When N at the Σ9 (111)/(-1-15)[1-10] asymmetric tilt grain boundary in fcc Cu (solute coverage 1.0 atoms/nm²) is calculated with r²SCAN (remark: this method missed its lab check; a lower structure may exist), the E_seg at the most stable site (reference: most stable site in bulk Cu, negative = bound) is -0.51 eV.